Simulation summary

With r²SCAN, we obtain for Ru3Pd3Al5Ga (space group Cmm2) a V/N of 14 A^3/atom.
With LDA, we obtain for δ-Gd6UO12 a net magnetic moment μ of 2.2 μB per atom.
With HSE06, we obtain for Ba7In3O2 (space group Cmmm) a computed bandgap of 0.0 eV.
Calculations on SmFe2C2 (space group I4/mmm) (+1.5% biaxial strain parallel to (100)) with r²SCAN (remark: doubtful) yield a DOS within ~0.2 eV of EF of 0.955 states/eV per atom, a spin polarization near the Fermi level of 67.19 % and a max. atomic spin moment ms of 5.328 μB.
With r²SCAN, we obtain for Co3Ni3Ge2Si4 (space group Pm) (+3.38% shear strain between [100] and [010]) a ⟨dNN⟩ of 2.304 Å, a shortest Ni–neighbor distance in the first coordination shell of 2.304 Å and a longest Ni bond length in the first coordination shell of 2.976 Å.
With HSE06, we obtain for MoCo4Al5 (space group P4/mmm) a computed bandgap of 0.0 eV.
Calculations on Y4PdAu2Zn (space group R-3m) with MACE-MPA-0 (machine-learned potential) yield a V/N of 23 A^3/atom.
Calculations on Na2MgTiS4 (space group I-42m) with GGA-PBEsol yield a static εr of 13.
With HSE06, we obtain for HgGa2SSe3 (space group P1) a computed bandgap of 2.0 eV.
With HSE06, we obtain for Al3AsS3 (space group Cm) a computed Eg^dir of 2.381 eV and a median optical transition energy E_med of 7.035 eV.
With GGA-PBEsol, we obtain for Fe6PtNi (space group Fm-3m) (+0.75% biaxial strain parallel to (110)) a net magnetic moment μ of 2.1 μB per atom.
With r²SCAN, we obtain for a two-dimensional structure of NbS2 (in-plane uniaxial ε = +2%, ⊥ shortest lattice translation) a computed bandgap of 0.0 eV.
With HSE06, we obtain for Ag5Sn2 (space group P4/mmm) an E_form of 0.1 eV/atom.
Calculations on Ba4AsBr5 (space group Immm) with r²SCAN yield a shear modulus (VRH average) of 11.61 GPa, a VRH Young's modulus of 29.64 GPa, a νH of 0.276, a longitudinal sound velocity vl (polycrystalline) of 2.994 km s⁻¹ and a polycrystalline shear wave velocity of 1.665 km s⁻¹.
With GGA-PBEsol, we obtain for La4IrSeS2 (space group P2/m) (ε_[001] = -2.4%, uniaxial) a V/N of 26 A^3/atom.
In the lab, PdSn (B31, Pnma) shows a band gap of 0 eV (a metal, no gap). With HSE06, we obtain for PdSn (space group P21/m) a computed bandgap of 0.0 eV.